DFT results

rev-vdW-DF2 gives the band of the antisymmetric Mo-F stretch of F bonded to Mo (one mode per cell) at the reacting site after the step O-H* + MoF6 → O-MoF5* + HF on hydroxylated monoclinic HfO2(-111), with 2.3 terminal OH and 2.3 bridging OH per nm² (1.3 nm² cell) (remark: not checked against measurements; other bonds also changed, which the equation doesn't show; the product may have lower forms) an infrared intensity (per cell, field normal to the surface) of 3.5 km/mol. r2SCAN+rVV10//rev-vdW-DF2 predicts that cyclo[CH(SiCl2)CHCHCHCH]* → (Cp)* + SiCl2* on the Mo/Si-terminated tetragonal MoSi2(110) surface (remark: the same calculation in rev-vdW-DF2 missed its lab check) has an activation barrier from the adsorbed reactant of 1.27 eV. RPBE ΔSCF on r2SCAN+rVV10 geometries predicts that a Sn atom (bonded to 4 Cl) of intact adsorbed SnCl4 on clean TiN(100) slab (coverage 0.86 per nm²) (remark: its lab check passed, but had no case like this; its calibration, in a metal, may not carry over) has a core-level Sn 3d5/2 binding energy (from the Fermi level, calibrated to one measured line) of 486.80 eV. r2SCAN predicts that a Ga atom (bonded to 4 O; to 5 O without the defect; 2.29 Å from the defect) at interstitial H (charge -1; as a hydroxyl; nearest metals Ga at 2.3 Å, In at 2.3 Å, In at 2.6 Å, In at 2.9 Å and Ga at 2.9 Å) in a-InGaZnO (In:Ga:Zn = 3:2:1) (remark: not checked against measurements; a learned potential made the glass; it may ionize in a larger cell; metals trap two of the electrons, and in HSE06 such forms are almost never as stable as charge +1; without the cell's charged background, about 0.2 eV higher per unit of positive charge; with the core hole its sign may differ) has an initial-state Ga 1s binding-energy shift (relative to its element's mean in the defect-free film) of -0.04 eV and an initial-state Ga 1s binding-energy shift (relative to the same atom without the defect) of -0.01 eV. r2SCAN+rVV10 predicts that a single Ta adatom at a B step (with a triangular microfacet) of Hf(0001) (remark: this method missed its lab check on barriers; the adatom is metastable, as it's lower once it enters or rearranges the surface; the slab's magnetism may be an artefact) has a hopping barrier on the upper terrace of 0.088 eV, a hopping barrier along the step's foot of 0.149 eV, a barrier for descending the step by a hop, from its upper edge of 1.680 eV, a Ehrlich-Schwoebel barrier by a hop (descent saddle less terrace saddle) of 1.610 eV, a barrier for descending the step by exchange, from its upper edge of 0.146 eV and a Ehrlich-Schwoebel barrier by exchange (descent saddle less terrace saddle) of 0.076 eV. HSE06 on r2SCAN geometries predicts that an O atom (of a hydroxyl; neighbours Ga at 1.83 Å (which has 4 O), In at 2.16 Å (6 O), In at 2.26 Å (7 O); H at 1.110 Å; 1.11 Å from the defect) at interstitial H (charge +1; as a hydroxyl; nearest metals Ga at 2.4 Å, Ga at 2.5 Å, In at 2.6 Å, In at 2.6 Å and In at 2.7 Å) in amorphous indium-gallium oxide (1:1 In:Ga) (remark: such values missed their lab check; a learned potential made the glass) has a quadrupole coupling C_Q of ¹⁷O of -1.94 MHz and a field-gradient asymmetry η of 0.58. RPBE ΔSCF on r2SCAN+rVV10 geometries predicts that a C atom (in C9H15Pt; bonded to 3 H and Pt; C-Pt 2.04 Å; one of 2 alike) of the adsorbed product of the step Pt(MeCp)Me3 → C9H15Pt* + H* (Pt(MeCp)Me3 dissociates at a C-H bond of the ring's methyl) on clean (111) surface of iridium (coverage 0.98 per nm²) (remark: not checked against measurements; the product may have lower forms; a charge-transfer final state, so the main line may lie higher) has a core-level C 1s binding-energy shift (relative to C bonded to 3 H and Pt in gaseous Pt(MeCp)Me3, after adding the adsorbate-free surface's work function) of 0.29 eV. r2SCAN+rVV10 predicts that a regular Hf-O bond near the interface of HfO2 on In-terminated InP(001) (3.0 Å into the amorphous HfO2 from interface 1, the upper cation-terminated (001) face of InP against HfO2, total charge 0, reaction: Hf-O + H2 → Hf-H + H-O) (remark: one path at one site in one model; the bonds that change differ from those named; not checked against measurements) has an energy of the initial state relative to the neutral site alone and H2 in the gas of 0.25 eV, an energy of the transition state relative to the neutral site alone and H2 in the gas of 0.77 eV and an energy of the final state relative to the neutral site alone and H2 in the gas of 0.37 eV. rev-vdW-DF2 predicts that an ordered monolayer of the aminosilane C16H37NSi (O-H* + R-SiMe2(NMe2) → O-SiMe2R* + HNMe2, R = dodecyl) on Si(111), with one OH on each top Si atom (3.13 molecules per nm², 2 per cell) (remark: this kind of calculation missed its lab check; such tilts were far too large; includes a rearrangement of the surface) has a mean tilt of the tails from the surface normal of 52 degrees. PBEsol gives polar orthorhombic (Pca21) ZrO2 with Mg on 6.25% of the cation sites and Ta on 12.5% of the cation sites (stress-free, one quasi-random Zr26Ta4Mg2O64 cell, uniform polarization reversal through the tetragonal structure) (remark: the same calculation in r2SCAN+rVV10 missed its lab check; real films switch at far lower fields) an intrinsic coercive field from the path's steepest slope (forward) of 8.7 MV/cm and an intrinsic coercive field from the path's steepest slope (backward) of 10.4 MV/cm. rev-vdW-DF2//r2SCAN+rVV10 gives WF6/Ge(111)-(2×2) adatom/rest-atom reconstruction (bare) (coverage 0.60 per nm², intact) (remark: the same calculation in r2SCAN+rVV10 missed its lab check) an adsorption energy (negative if bound) of -0.38 eV. HSE06-D3(BJ)//r2SCAN+rVV10 predicts that the etch step (*O)SiF3 + F(g) → *O• + SiF4(g) (F• breaking the last Si-O back bond, from the Si side; once the site has reacted with 2 HF) on amorphous SiO2 film surface carrying 4.1 fluorine atoms per nm² (at a site where one Si atom starts bonded to F at 1.56, F at 1.57, F at 1.57, O at 1.60 Å, 1.45 nm² cell) (remark: not checked against measurements; one patch of a glass that a learned potential made; one site of one small amorphous model; the surface is metastable, as it has a lower form) has an adsorption energy before reaction (negative if bound) of -0.03 eV, a reaction energy (from the separated reactants to the separated products) of -0.35 eV, a reaction energy (from the separated reactants to the adsorbed products, before desorption) of -0.78 eV and a desorption energy of the gaseous product of 0.43 eV. DD-PBE0 on HSE06 geometries gives Be on Ga's site next to Zn on Ga's site in wurtzite GaN in P63mc (charge -1, spin 1/2, about C1 symmetry, nucleus: N with 1 Be at 1.83 Å and 3 Ga at 1.94 to 1.95 Å, 2.82 Å from the atom with the most spin) an isotropic ¹⁴N hyperfine coupling a of 11.1 MHz, an axial ¹⁴N hyperfine coupling b (A∥ = a + 2b) of 4.19 MHz, a quadrupole coupling eQVzz/h of ¹⁴N of -0.63 MHz and a net spin on the atom (in its Voronoi cell) of 0.080 electrons. r2SCAN predicts that an H atom (neighbours In at 1.90 Å (which has 5 O), In at 2.29 Å (5 O), In at 2.33 Å (5 O); nearest O at 2.61 and 2.62 Å) at an O vacancy holding one H (charge +1; as H on metal; the missing O was bonded to 4 In; nearest metals In at 2.2 Å, In at 2.2 Å, In at 2.4 Å, In at 2.6 Å and In at 3.6 Å) in amorphous indium-gallium oxide (2:1 In:Ga) (remark: such values missed their lab check, which had only other elements; a learned potential made the glass) has a quadrupole coupling C_Q of ²H of 0.031 MHz and a field-gradient asymmetry η of 0.61. optB88-vdW//rev-vdW-DF2 predicts that Ni(CO)4 on Al/Ni-terminated NiAl(110) in the presence of preadsorbed nickel (22.4 × 10¹⁴ atoms/cm²) (0.94 nm² cell) (remark: the same calculation in rev-vdW-DF2 missed its lab check on clean surfaces; the surface itself rearranges; an adsorbed state may be short-lived; it may split as it lands) has a change in adsorption energy from the clean surface (positive if weaker) of -1.06 eV. r2SCAN+rVV10 on rescaled rev-vdW-DF2 geometries predicts that H diffusion in Ru toward the stepped (10-15) surface (1.0 H atoms/nm², from its most stable site 2.15 to 4.3 Å deep to that up to 2.15 Å deep) (remark: not checked against measurements; not the effective barrier, as the route passes a lower minimum that would trap the atom) has an energy of the saddle point relative to the starting site (without zero-point energy) of 0.57 eV. r2SCAN predicts that an O atom (bonded to 3 In and 1 Ga at 2.07 to 2.19 Å) in a-InGaZnO (In:Ga:Zn = 1:2:1) (defect-free, quenched sample 7) (remark: such values missed their lab check; a learned potential made the glass) has a quadrupole coupling C_Q of ¹⁷O of 2.28 MHz and a field-gradient asymmetry η of 0.78. LC-ωPBE-D3(BJ)/SMD//B3LYP-D4 with no outer waters gives the aqueous conversion of [Ce(SO3)(H2O)7]⁺ (capped square antiprismatic, doublet, ligand bound by 2 O) to [Ce(SO3)(H2O)8]⁺ (tricapped trigonal prismatic, doublet, ligand bound by 1 O) (balanced by liquid water; ligand, in any protonation state: sulfite) (remark: not checked against measurements) a standard Gibbs energy change at 25 °C of 18.1 kJ/mol. rev-vdW-DF2 gives SiCl* on Mo3Si(110) (Si-terminated) with 14.8 F per nm² pre-adsorbed (1.35 nm² cell) (remark: the surface itself rearranges; the layer rearranges into a higher form than its reference, and a lower one may exist; the layer has a lower arrangement that the search missed; may include a further rebuilding of the surface) a shortest bond from adsorbate Si to surface Mo of 2.43 Å, a shortest bond from adsorbate Si to surface Si of 2.59 Å and a Si-Cl bond length within the adsorbate of 2.02 Å. optB88-vdW//rev-vdW-DF2 gives CH3CH(CH2)NCHCH adsorbed on Ni/Si-terminated NiSi(010) (axes b < a < c) (remark: the same calculation in rev-vdW-DF2 missed its lab check) a formation energy (against CH4(g), NH3(g) and H2(g)) of 3.07 eV. ωB97M-V/SMD//B3LYP-D4 predicts that the aqueous reaction H3PO4 + Mo(O)2(OH)(NHMo(O)2(OH)) → P(O)(OH)2(OMo(O)2(OH)) + Mo(O)2(OH)(NH2) (undissociated molecules at 1 mol/L in pure water, no explicit solvent) (remark: checked against only a few measurements) has a Gibbs energy of reaction at 25 °C of -55.5 kJ/mol and an electronic energy of reaction of -63.3 kJ/mol. DD-r2SCAN gives a complex of a S vacancy and Na on the Zn site in zinc-blende ZnS in F-43m (in its lowest form at each charge) (remark: not checked against measurements) a lowest principal value of the elastic dipole (positive if it expands the crystal) (charge +1, Fermi level at the valence band top) of 7.6 eV, a middle principal value of the elastic dipole (positive if it expands the crystal) (charge +1, Fermi level at the valence band top) of 10.0 eV and a highest principal value of the elastic dipole (positive if it expands the crystal) (charge +1, Fermi level at the valence band top) of 10.0 eV. HSE06 predicts that a complex of La on the Al site and C on the Al site in alpha-aluminium oxide (charge 0, spin 1/2, about C1 symmetry, nucleus: Al with 6 O at 1.83 to 1.98 Å, 2.67 Å from the atom with the most spin) (remark: the isotropic part lacks core polarization) has a principal ²⁷Al hyperfine value (smallest in size) of 24.9 MHz, a principal ²⁷Al hyperfine value (middle in size) of 25.4 MHz and a principal ²⁷Al hyperfine value (largest in size) of 31.8 MHz. r2SCAN on r2SCAN+rVV10 geometries gives a C atom (bonded to 3 C, and to Pd of the surface) of intact adsorbed Ru(EtCp)2 on clean (111) surface of palladium (coverage 0.95 per nm²) (remark: partly dissociated, with a bond stretched by over 18%) a Bader charge of C (ground state) of -0.06 e, a Bader charge of C (with the core hole, counting its charge) of -1.09 e and an adsorbate's gain of Bader electrons with the core hole (which overstates the charge transfer) of 0.97.